DFT results

compound, space group, case, theory, remark, formation energy E_f [eV]
TaSn3S2Se6, P3m1, "neutral antisite S on the Se sublattice (SSe) (site 5 of 6), 36-atom cell, from the pure elements", HSE06+D3(BJ), doubtful: it includes the strain energy of another functional's geometry, -0.26
K2MgCoH6, P-3, "neutral interstitial Li atom (Li_i), 30-atom cell, from the pure elements", r2SCAN+rVV10, -, 0.86
MgHf3Pd4, P4/mmm, "neutral antisite Hf on the Pd sublattice (HfPd), 32-atom cell, from the pure elements", DFT (PBEsol), -, 2.09
HfZrCTe, P63mc, "neutral antisite Te on the Hf sublattice (TeHf), 32-atom cell, from the pure elements", optB88-vdW, doubtful: it includes the strain energy of another functional's geometry, 5.94